Calculated properties

Task: estimate the HSEsol result for the (11-20) surface of InS2Sc in P63/mmc (7.3 Å film).
Answer: ionization potential 4.9 eV

Task: estimate the hybrid DFT (HSE06) result for MgIn6Sn2 in P-3m1 (remark: doubtful: it includes the strain energy of another functional's geometry).
Answer: formation energy 0.0 eV per atom

Task: estimate the hybrid DFT (HSE06) result for the (110) surface of I4In2Sr in C2/m (13.3 Å film).
Answer: surface energy 0.1 J/m²

Q: What does GW (G0W0 from r²SCAN) give for a substitutional S impurity at the F site (SF) in sodium fluorotitanate in P-31m (1 in 18)?
A: The computed widest gap near the Fermi level is 3.950 eV and the computed gap between filled and empty levels is 3.950 eV.

Task: estimate the HSEsol result for the (010) surface of Cu2SiSeTe2 in Cmc21 (3.5 Å film).
Answer: electron affinity 3.5 eV

Task: estimate the hybrid DFT (HSE06) result for Ag8InTe6 in P1 (far pair) (remark: doubtful: it includes the strain energy of another functional's geometry).
Answer: interaction energy of the pair (negative for attraction) 0.305 eV

Task: estimate the SevenNet-0 (machine-learned potential) result for a substitutional Sc impurity at the Ti site (ScTi) in Ag2Cu2S4Ti in I-42m (1 in 4).
Answer: substitution energy 0.2 eV

Task: estimate the DFT (r2SCAN) result for CsGaH2 in P21/m (remark: doubtful).
Answer: mean distance to the nearest neighbour 1.976 Å and mean distance from Ga to its 2 nearest neighbours 1.647 Å